Computed values

Calculations on S2 Se3 Y6 (No. 12) with r²SCAN yield an ε″ (interband, 3 eV) of 4.1 and an ε″ (interband, 5 eV) of 3.7.
Calculations on F6 Na1 Si1 Tl1 (No. 149) with r²SCAN yield an atomic volume of 16 Å^3/atom.
Calculations on Mo1 Rh6 Sc1 (No. 123) with r²SCAN yield a Fermi-level DOS projected onto Sc 3d orbitals (per eV per Sc atom) of 0.23, a Fermi-level DOS projected onto Mo 4d orbitals (per eV per Mo atom) of 0.42 and a Fermi-level DOS projected onto Rh 4d orbitals (per eV per Rh atom) of 0.53.
Calculations on NiPdSe2 (P-1) with r²SCAN yield a Fermi-level DOS projected onto Ni 3d orbitals (per eV per Ni atom) of 0.091, a Fermi-level DOS projected onto Pd 4d orbitals (per eV per Pd atom) of 0.032 and a Fermi-level DOS projected onto Se 4p orbitals (per eV per Se atom) of 0.072.
Calculations on Al1 Cs2 H6 K1 (No. 225) with r²SCAN yield an electron effective mass m$_{n}$* (density of states) of 0.39 mₑ, an effective density of states in the conduction band at 300 K of 6.1e+18 cm^-3, an energy difference between the first and second conduction bands of 2.91 eV, a hole effective mass m$_{p}$* of 6.8 mₑ, a m*$_{DOS}$,h of 22 mₑ and an effective valence band density of states (300 K) of 2.6e+21 cm^-3.
Calculations on recoil-free γ-ray resonance absorption by iridium-193 in Co1 Ir6 V3 (No. 11) with r²SCAN yield a site-averaged isomer shift δ$_{IS}$ (rel. to Ir metal) of 0.92 mm/s.
Calculations on Pd2 Rh1 Te2 (No. 72) with r²SCAN yield a reflectance (λ = 450 nm) of 52 %, a reflectance (λ = 550 nm) of 59 %, a reflectance (λ = 633 nm) of 57 % and a reflectance (λ = 650 nm) of 57 %.
Calculations on N1 P1 S2 Y4 (No. 10) with r²SCAN yield an elastic stiffness C44 of 85.4 GPa, an elastic stiffness C55 of 82.1 GPa, an elastic stiffness C66 of 75.7 GPa, an elastic stiffness C15 of -20.3 GPa, an elastic stiffness C25 of 22.1 GPa and an elastic stiffness C35 of 0.3 GPa.